Hg7STe6 [I-4m2], V substituting for Hg (site 4 of 4), 1 in 14
functional: HSE06
substitution energy E_sub: -0.4 eV